Calculated properties

c-boron nitride, complex formed by a C-for-N substitution and a C-for-N substitution, charge -1, spin 1/2, about C2v symmetry, nucleus: B with 2 N at 1.55 Å and 2 C at 1.62 Å, 1.62 Å from the atom with the most spin; HSE06 (remark: in a test radical the isotropic part was over 25% off the all-electron value); isotropic component of the boron-11 hyperfine interaction -22.8 MHz; b(¹¹B) (A∥ = a + 2b) 16.0 MHz